Computed values

[HSE06@PBE] rubidium hydroxide [Cmcm], [010]–[001] shear strain: +4.5%: computed band-gap energy = 4.91 eV
[B3PW91] Al4Te2SeS [P3m1], ε_biax = +3% in the (0001) plane, all other strains zero: computed band-gap energy = 1.94 eV